{"compound": "interstitial O near the interface of Al2O3 on Si(001)", "system": "5.2 Å into the amorphous Al2O3 from interface 2, the lower (001) face of Si against Al2O3, bonded to 2 Al + 1 O at charge 0, bonded to 3 Al at charge -2", "method": "DFT-r2SCAN", "remark": "one site in one model; shallow levels aren't counted; its depth differs with its charge", "charge state stable for all Fermi levels in the Si band gap [e]": -2}
{"compound": "regular Si atom (as a self-trapping site) near the interface of Si4O5N2 on Si(001)", "system": "1.8 Å deep in the a-Si4O5N2 layer measured from interface 1, bonded to 4 N", "method": "DFT-r2SCAN", "remark": "one site in one model; shallow levels aren't counted", "charge state stable for all Fermi levels in the Si band gap [e]": 0.00}
{"compound": "Si DB (three Si back bonds) with the DB atom replaced by Sb near the HfO2/Si(001) interface", "system": "interface 1 (HfO2 on the upper Si(001) face), 0.6 Å into the Si", "method": "DFT-r2SCAN", "remark": "one site in one model; shallow levels aren't counted", "charge state stable for all Fermi levels in the Si band gap [e]": 0.00}
{"compound": "oxygen vacancy (V_O) in the vicinity of the HfSiO4/Si(001) interface", "system": "HfSiO4/Si(001) interface 1 (upper Si face), 5.6 Å into the a-HfSiO4, site coordinated by 1 Hf and 1 Si", "method": "DFT-HSE06", "remark": "one site in one model; shallow levels aren't counted", "charge state stable for all Fermi levels in the Si band gap [e]": 0.00}